Computed values

DD-r²SCAN gives a B-for-Ge substitution in alpha-quartz GeO2 (spin-polarized, total moment 2 μB at charge state +1 and 1 μB at charge state 0, not the lowest-energy structure but a metastable one at charge state +1) (remark: the same atoms are lower as another defect) a transition level above valence band (+1/0) of 1.51 eV and a transition level below conduction band (+1/0) of 6.32 eV.
PBEsol on r²SCAN geometries predicts that an additional gold atom in the amorphous SiO2 matrix (most stable site in each amorphous cell, cell-averaged) (remark: not checked against measurements; a learned potential made the glass; inside a band) has a transition level above valence band (+2/+1) of -0.76 eV.
r²SCAN with HSE06 band edges predicts that a Co-for-Zr substitution in orthorhombic perovskite O3PbZr (Pbam) (remark: less sure for a partly filled d or f shell; an unsure finite-size correction; the host's gap is unsure; this method missed its lab check) has a transition level above valence band (+7/+6) of 0.48 eV and a transition level below conduction band (+7/+6) of 3.38 eV.
HSE06 predicts that a W-for-Mg substitution in MgSe2Zn (P-4m2) (ordered alloy) (remark: spin-orbit coupling matters here, and is left out; less sure for a partly filled d or f shell; the host's gap may be too narrow) has a transition level above valence band (+2/+1) of 1.44 eV, a transition level below conduction band (+2/+1) of 1.50 eV, a transition level above valence band (+1/0) of 2.15 eV and a transition level below conduction band (+1/0) of 0.79 eV.
HSE06 gives N at an interstitial site in orthorhombic Sb2Se3 (Pnma) (remark: a lower state may be missing; this method missed its lab check) a transition level above valence band (+3/+1) of 0.33 eV, a transition level below conduction band (+3/+1) of 1.11 eV, a transition level above valence band (+1/-1) of 0.44 eV, a transition level below conduction band (+1/-1) of 1.01 eV, a transition level above valence band (-1/-3) of 1.08 eV and a transition level below conduction band (-1/-3) of 0.37 eV.
r2SCAN predicts that a Li-for-Zn substitution complexed with a N-for-O substitution in GaInO4Zn (P2/m) (cation-ordered model, O sublattice site surrounded by 2 Ga + 2 Zn at 2.03 Å on average, spin moment 2 μB at charge +2 and 1 μB at charge +1, higher-energy local minimum at charge +1) (remark: one charge is never the lowest (negative U); this method missed its lab check) has a transition level above valence band (+2/+1) of 0.22 eV and a transition level below conduction band (+2/+1) of 1.57 eV.
PBEsol on r²SCAN geometries gives an extra Ni atom in hydrogenated amorphous silicon carbide (SiC:H) with 42% H (most stable site in each amorphous cell, cell-averaged) (remark: not checked against measurements; the glass is a bond-switching model) a transition level above valence band (0/-1) of 2.06 eV.
DD-r²SCAN predicts that a vacancy of Sc in cubic Sc2O3 (Ia-3) (on the Sc site with 6 O neighbours at a mean 2.12 Å, net spin 1 μB at charge +2 and 0 μB at charge +1) (remark: the same atoms are lower as another defect; the spin is unsure; may be a broken-symmetry spin state) has a transition level above valence band (+2/+1) of 1.28 eV and a transition level below conduction band (+2/+1) of 5.43 eV.
DD-RSH-CAM gives Na on Sn's site in Zn2SnO4 (P4122) (remark: a charge may not be stable; the host's gap may be too wide) a transition level above valence band (0/-1) of 3.01 eV, a transition level below conduction band (0/-1) of 1.77 eV, a transition level above valence band (-1/-2) of 3.10 eV and a transition level below conduction band (-1/-2) of 1.68 eV.
DD-RSH-CAM gives a Pb-for-Nb substitution in zeta-Nb2O5 (remark: spin-orbit coupling matters here, and is left out; a charge may not be stable; this method missed its lab check) a transition level above valence band (+1/0) of 1.66 eV, a transition level below conduction band (+1/0) of 3.15 eV, a transition level above valence band (0/-1) of 1.81 eV and a transition level below conduction band (0/-1) of 3.01 eV.
HSE06 predicts that a Li-for-Ga substitution complexed with an O vacancy defect in beta-Ga2O3 (C2/m) (Ga site with 4 O neighbours at a mean 1.84 Å and O site with 3 Ga neighbours at a mean 1.91 Å, magnetic moment 2 μ_B at q = +2 and 1 μ_B at q = +1) has a transition level above valence band (+2/+1) of 0.64 eV and a transition level below conduction band (+2/+1) of 3.57 eV.
HSE06 gives Bi at a substitutional site complexed with C at an interstitial site in c-Si (spin-polarized, total moment 0 μB at charge state +1 and 1 μB at charge state 0, not the lowest-energy structure but a metastable one at charge state 0) a transition level above valence band (+1/0) of 0.66 eV and a transition level below conduction band (+1/0) of 0.48 eV.
HSE06 predicts that Ti at an interstitial site in zircon-type O4SiZr (remark: a lower state may be missing; less sure for a partly filled d or f shell; the host's gap may be too narrow; this method missed its lab check) has a transition level above valence band (+4/+3) of 2.03 eV, a transition level below conduction band (+4/+3) of 4.43 eV, a transition level above valence band (+3/+2) of 3.36 eV, a transition level below conduction band (+3/+2) of 3.10 eV, a transition level above valence band (+2/+1) of 4.57 eV and a transition level below conduction band (+2/+1) of 1.89 eV.
HISS gives an As-for-Al substitution in wurtzite AlN (μ_tot(q = -3) = 1 μB, μ_tot(q = -4) = 0 μB) (remark: one charge is never the lowest (negative U); an unsure charge correction; this method missed its lab check) a transition level above valence band (-3/-4) of 6.02 eV and a transition level below conduction band (-3/-4) of 0.60 eV.
HISS gives a Se-for-As substitution complexed with an As vacancy defect in zincblende AsGa (F-43m) (μ_tot(q = +2) = 0 μB, μ_tot(q = +1) = 1 μB) (remark: one charge is never the lowest (negative U); the pair isn't bound at some charges; this method missed its lab check) a transition level above valence band (+2/+1) of 0.83 eV and a transition level below conduction band (+2/+1) of 0.89 eV.
HISS gives a Li-for-Ga substitution complexed with a Mg-for-Ga substitution in hexagonal GaN (spin-polarized, total moment 1 μB at charge state 0 and 2 μB at charge state -1, not the lowest-energy structure but a metastable one at charge state 0) (remark: may be a broken-symmetry spin state; this method missed its lab check) a transition level above valence band (0/-1) of 0.76 eV and a transition level below conduction band (0/-1) of 3.30 eV.
r²SCAN+rVV10 with HSE06 band edges predicts that interstitial Mn in 3R-MoS2 (R3m) (remark: a lower state may be missing; less sure for a partly filled d or f shell) has a transition level above valence band (+2/+1) of 0.91 eV and a transition level below conduction band (+2/+1) of 0.51 eV.
r2SCAN gives a N-for-C substitution complexed with H at an interstitial site in 4H-CSi (P6_3mc) (ground-state structure at each charge state q) (remark: the pair may not be bound; not checked against measurements) a transition level above valence band (+2/0) of 0.76 eV, a pressure coefficient of the transition level's height above the valence band (+2/0) of -1 meV/GPa and a pressure coefficient of the transition level's depth below the conduction band (+2/0) of 3 meV/GPa.
r2SCAN predicts that a Cu-for-Al substitution in rhombohedral AlLaO3 (R-3c) (μ_tot(q = -1) = 1 μB, μ_tot(q = -2) = 0 μB) (remark: this method missed its lab check) has a transition level above valence band (-1/-2) of 3.45 eV and a transition level below conduction band (-1/-2) of 0.94 eV.
r²SCAN+rVV10 with HSE06 band edges predicts that a Rh-for-Al substitution in Al2AsSb (P-4m2) (ordered alloy) (remark: spin-orbit coupling matters here, and is left out; less sure for a partly filled d or f shell; a charge may not be stable) has a transition level above valence band (+2/+1) of 0.01 eV and a transition level below conduction band (+2/+1) of 1.32 eV.
r²SCAN+rVV10 with spin–orbit coupling predicts that a freestanding 2H-phase WS2 monolayer with one S atom replaced by P under 2% in-plane biaxial compression (remark: depends on the cell's size; a carrier spreads over the cell; such values missed their lab check) has a transition level above valence band (0/-1) of 0.47 eV, a transition level below conduction band (0/-1) of 1.29 eV and a transition level relative to the vacuum level (0/-1) of -5.18 eV.
G0W0 from r²SCAN + r²SCAN relaxation energies gives Pt at an interstitial site in CN4Si2 (Aea2) (remark: a lower state may be missing; spin-orbit coupling matters here, and is left out; less sure for a partly filled d or f shell; the host's gap may be too narrow; not converged with the cell's size; not checked against measurements) a transition level above valence band (0/-2) of 4.26 eV.
DD-RSH-CAM + a hydrogenic model with r²SCAN's band mass gives an In-for-Mg substitution in MgSe8Zn7 (F-43m) (ordered alloy) (remark: this method missed its lab check) a transition level above valence band (+1/0) of 3.18 eV and a transition level below conduction band (+1/0) of 0.02 eV.
HSE06 predicts that S on Se's site beside a vacancy of Se across the layer in free-standing monolayer 2H-WSe2 (remark: such values missed their lab check) has a transition level above valence band (0/-1) of 1.71 eV, a transition level below conduction band (0/-1) of 0.36 eV and a transition level relative to the vacuum level (0/-1) of -3.76 eV.
HSE06 gives a Ga-for-In substitution complexed with an In vacancy defect in bixbyite In2O3 (first In site 6-coordinate by O, mean 2.19 Å, second In site 6-coordinate by O, mean 2.19 Å, spin-only moments 3 μB (charge +2) and 2 μB (charge +1)) (remark: the same atoms are lower as another defect) a transition level above valence band (+2/+1) of 0.57 eV and a transition level below conduction band (+2/+1) of 2.04 eV.
HSE06 predicts that Pt at an interstitial site in orthorhombic S3Sb2 (remark: a lower state may be missing; spin-orbit coupling matters here, and is left out; less sure for a partly filled d or f shell; this method missed its lab check) has a transition level above valence band (+4/+2) of 0.68 eV, a transition level below conduction band (+4/+2) of 1.16 eV, a transition level above valence band (+2/0) of 0.70 eV, a transition level below conduction band (+2/0) of 1.14 eV, a transition level above valence band (0/-2) of 1.16 eV and a transition level below conduction band (0/-2) of 0.68 eV.
DD-RSH-CAM gives Bi on Al's site in GaAl3P4 (P-43m) (an ordered alloy) (remark: spin-orbit coupling matters here, and is left out) a transition level above valence band (+2/+1) of 0.88 eV, a transition level below conduction band (+2/+1) of 1.58 eV, a transition level above valence band (+1/0) of 1.44 eV and a transition level below conduction band (+1/0) of 1.02 eV.
HSE06 predicts that C at an interstitial site in luzonite AlAs4Ga3 (P-43m) (ordered alloy) (remark: a lower state may be missing; a charge may not be stable; this method missed its lab check) has a transition level above valence band (-1/-2) of 1.64 eV and a transition level below conduction band (-1/-2) of 0.03 eV.
HSE06 + a hydrogenic model with r²SCAN's band mass gives Na on Ge's site in Ge4SeS3 (P-1) (an ordered alloy, on the 2i site with 3 S neighbours at a mean 2.44 Å) (remark: not checked against measurements) a transition level above valence band (0/-1) of 0.04 eV and a transition level below conduction band (0/-1) of 1.59 eV.
r²SCAN with HSE06 band edges predicts that a Sb-for-Ga substitution in AlGa3P4 (P-43m) (ordered alloy) has a transition level above valence band (+2/+1) of 1.00 eV, a transition level below conduction band (+2/+1) of 1.28 eV, a transition level above valence band (+1/0) of 1.45 eV and a transition level below conduction band (+1/0) of 0.84 eV.
DD-r²SCAN predicts that an O-for-F substitution complexed with a F interstitial in CaF2 (Fm-3m) (ground-state structure at each charge state q) (remark: the spin is unsure; not checked against measurements) has a transition level above valence band (0/-1) of 5.81 eV, a pressure coefficient of the transition level's height above the valence band (0/-1) of 11 meV/GPa and a pressure coefficient of the transition level's depth below the conduction band (0/-1) of 60 meV/GPa.
DD-RSH-CAM gives B at an interstitial site in ferroelectric Bi2O9SrTa2 (remark: a lower state may be missing; this method missed its lab check) a transition level above valence band (+3/+1) of 4.19 eV and a transition level below conduction band (+3/+1) of 0.24 eV.